Cobalt incorporated on the magnesium sublattice (Co_Mg) in MgO (energetically preferred configuration in each charge state) was studied in DD-r2SCAN (remark: the supercell may bias an open shell's anisotropy; not checked against measurements), where its isotropic elastic dipole in charge state 0 (positive for lattice expansion) equals 1.0 eV.

Within DD-r2SCAN, Ge on Si's site in 3C-SiC in F-43m (in its lowest form at each charge) (remark: not checked against measurements) is found to have an isotropic elastic dipole in charge state 0 (positive for lattice expansion) of 4.3 eV.

Within DFT (PBEsol), Zr on Ru's site in B2 RuAl in Pm-3m (remark: not checked against measurements) is found to have a one third of the trace of the isotropic elastic dipole tensor, Tr(P)/3 (positive if the defect expands the lattice) of 13.9 eV.

Cu on B's site in BN in F-43m (in its lowest form at each charge) was studied in HSE06 hybrid DFT (remark: not checked against measurements), where its isotropic elastic dipole in charge state -2 with the Fermi level at the VBM (positive for lattice expansion) equals 25.7 eV.

Within HSE06 hybrid DFT, manganese incorporated on the gallium sublattice (Mn_Ga) in GaP (energetically preferred configuration in each charge state) (remark: not checked against measurements) is found to have an isotropic elastic dipole in charge state -1 with the Fermi level at the VBM (positive for lattice expansion) of 2.3 eV.

Within DFT (PBEsol), iron incorporated on the nickel sublattice (Fe_Ni) in fluorite-type NiSi₂ (remark: not checked against measurements) is found to have a one third of the trace of the isotropic elastic dipole tensor, Tr(P)/3 (positive if the defect expands the lattice) of -4.7 eV.

Within r2SCAN meta-GGA, Be on Al's site in Al in Fm-3m (remark: the same calculation in PBEsol missed its lab check) is found to have a one third of the trace of the isotropic elastic dipole tensor, Tr(P)/3 (positive if the defect expands the lattice) of -3.8 eV.

Within DFT (PBEsol), a substitutional magnesium atom (Mg_Ni) in Ni (remark: the same calculation in RPBE missed its lab check) is found to have a one third of the trace of the isotropic elastic dipole tensor, Tr(P)/3 (positive if the defect expands the lattice) of 6.2 eV.

A substitutional ruthenium atom (Ru_C) in diamond (C) (energetically preferred configuration in each charge state) was studied in DD-r2SCAN, where its isotropic elastic dipole in charge state 0 (positive for lattice expansion) equals 35.7 eV.

Hafnium incorporated on the titanium sublattice (Hf_Ti) in TiN was studied in r2SCAN meta-GGA (remark: not checked against measurements), where its one third of the trace of the isotropic elastic dipole tensor, Tr(P)/3 (positive if the defect expands the lattice) equals 9.3 eV.

Within DD-r2SCAN, mercury incorporated on the silicon sublattice (Hg_Si) in zinc-blende SiGe in F-43m, no. 216 (ordered alloy, lowest-energy configuration for each charge state) (remark: not checked against measurements) is found to have an isotropic elastic dipole in charge state -2 with the Fermi level at the VBM (positive for lattice expansion) of 6.1 eV.

Within RPBE, a substitutional scandium atom (Sc_Ir) in Ir (remark: the same calculation in PBEsol missed its lab check) is found to have a one third of the trace of the isotropic elastic dipole tensor, Tr(P)/3 (positive if the defect expands the lattice) of 6.8 eV.

Within r2SCAN meta-GGA, interstitial Ag in diamond-cubic Ge in Fd-3m (in the lowest form on its migration path) (remark: this method missed its lab check) is found to have an isotropic elastic dipole in charge state +1 with the Fermi level at the VBM (positive for lattice expansion) of 8.6 eV.

Within DFT (PBEsol), a substitutional niobium atom (Nb_Rh) in Rh (remark: this method missed its lab check) is found to have a one third of the trace of the isotropic elastic dipole tensor, Tr(P)/3 (positive if the defect expands the lattice) of 6.2 eV.

A substitutional manganese atom (Mn_Si) in Si (energetically preferred configuration in each charge state) was studied in DD-r2SCAN, where its isotropic elastic dipole in charge state +1 with the Fermi level at the VBM (positive for lattice expansion) equals 3.0 eV.

A vacancy of Ag in Ag in Fm-3m was studied in DFT (PBEsol) (remark: this method missed its lab check), where its one third of the trace of the isotropic elastic dipole tensor, Tr(P)/3 (positive if the defect expands the lattice) equals -3.9 eV.

A substitutional copper atom (Cu_Au) in Au was studied in DFT (PBEsol) (remark: this method missed its lab check), where its one third of the trace of the isotropic elastic dipole tensor, Tr(P)/3 (positive if the defect expands the lattice) equals -5.2 eV.

Be on Al's site in B2 NiAl in Pm-3m was studied in DFT (PBEsol) (remark: not checked against measurements), where its one third of the trace of the isotropic elastic dipole tensor, Tr(P)/3 (positive if the defect expands the lattice) equals -5.7 eV.

Within DFT (PBEsol), interstitial Al in zinc-blende InP in F-43m (in the lowest form on its migration path) (remark: the same calculation in r2SCAN missed its lab check) is found to have an isotropic elastic dipole in charge state +3 with the Fermi level at the VBM (positive for lattice expansion) of 10.2 eV.

Within DFT (PBEsol), a substitutional lithium atom (Li_Fe) in bcc Fe in Im-3m, no. 229 (remark: the same calculation in RPBE missed its lab check) is found to have a one third of the trace of the isotropic elastic dipole tensor, Tr(P)/3 (positive if the defect expands the lattice) of -2.0 eV.

A substitutional indium atom (In_Nb) in Nb was studied in RPBE (remark: the same calculation in PBEsol missed its lab check), where its one third of the trace of the isotropic elastic dipole tensor, Tr(P)/3 (positive if the defect expands the lattice) equals 3.6 eV.

Within r2SCAN meta-GGA, a silicon vacancy (V_Si) in fluorite-type CoSi₂ (remark: not checked against measurements) is found to have a one third of the trace of the isotropic elastic dipole tensor, Tr(P)/3 (positive if the defect expands the lattice) of -5.9 eV.

Within RPBE, Ag on Mo's site in Mo in Im-3m (remark: the same calculation in PBEsol missed its lab check) is found to have a one third of the trace of the isotropic elastic dipole tensor, Tr(P)/3 (positive if the defect expands the lattice) of 2.7 eV.

Within RPBE, niobium incorporated on the scandium sublattice (Nb_Sc) in L12 ScAl₃ (remark: not checked against measurements) is found to have a one third of the trace of the isotropic elastic dipole tensor, Tr(P)/3 (positive if the defect expands the lattice) of -3.7 eV.

Within DFT (PBEsol), Li on Co's site in Co in Fm-3m (remark: the same calculation in RPBE missed its lab check) is found to have a one third of the trace of the isotropic elastic dipole tensor, Tr(P)/3 (positive if the defect expands the lattice) of 0.4 eV.

Copper in an interstitial position (Cuᵢ) in GaAs (energetically preferred configuration in each charge state) was studied in r2SCAN meta-GGA, where its isotropic elastic dipole in charge state +1 with the Fermi level at the VBM (positive for lattice expansion) equals 4.4 eV.

A substitutional titanium atom (Ti_Cu) in Cu was studied in DFT (PBEsol) (remark: this method missed its lab check), where its one third of the trace of the isotropic elastic dipole tensor, Tr(P)/3 (positive if the defect expands the lattice) equals 5.1 eV.

Within DD-r2SCAN, a fluorine vacancy (V_F) in fluorite CaF₂ (energetically preferred configuration in each charge state) (remark: not checked against measurements) is found to have an isotropic elastic dipole in charge state +1 with the Fermi level at the VBM (positive for lattice expansion) of 0.4 eV.